DFT results

Crystal	Space group	System	Theory	Result
Rb2TiSi3O9	P63/m	temperature: 300	HSE06	lattice thermal conductivity along c at 300 K by the Boltzmann equation in HSE06 3.25 W/(m K)
InAlP2	P-4m2	-	a thermal average over PBEsol's bands (fitted to HSE06's, with spin-orbit coupling)	holes' conductivity mass on HSE06's bands 0.528 mₑ